Calculated properties

PET-OMat-S (machine-learned potential) predicts that a neutral vacant In site (site 5 of 5) in As₄GaIn₅P₂ (#156) (48-atom cell, chemical potentials of the pure elements) has a formation energy of 2.79 eV.
PET-OMat-S (machine-learned potential) predicts that a neutral vacant In site (site 2 of 2) in ordered In₀.₃₇₅Ga₀.₆₂₅P (#25) (32-atom cell, chemical potentials of the pure elements) has a formation energy of 3.65 eV.